{"formula": "monoclinic hafnium oxide", "case": "complex formed by a La substitutional on Hf and a F substitutional on O, charge +1, spin 1/2, on the O site with 3 Hf at a mean 2.08 Å, about C1 symmetry, nucleus: O with 1 O at 2.09 Å and 4 Hf at 2.21 to 2.46 Å, 2.09 Å from the atom with the most spin", "xc": "r2SCAN on HSE06 geometries", "electric quadrupole interaction constant eQV_zz/h of O-17 [MHz]": -6.47, "integrated spin magnetization in the atom's Voronoi volume [electrons]": 0.425}